crystal & case & method & remark & mean nearest-neighbor distance of Se [Å] & shortest nearest-neighbor distance of Se [Å] & longest nearest-neighbor distance of Se [Å] & displacement of Se from the lattice site [Å] & mean nearest-neighbor distance of the replaced atom in the undoped host [Å] & mean linear lattice strain if the cell were freed [%] \\
\hline
3.0×10²¹ cm⁻³ Se-doped SiC (polytype 4H, P63mc, C-site dopant fraction 6.25%) & periodic array of neutral dopants, site beside 4 Si (hexagonal), at the undoped r2SCAN lattice, site symmetry 3m & r2SCAN & not checked against measurements; the structure may be peculiar to so small a cell; another form is close in energy, and other methods may prefer it & 2.284 & 2.224 & 2.304 & 0.08 & 1.886 & 1.509 \\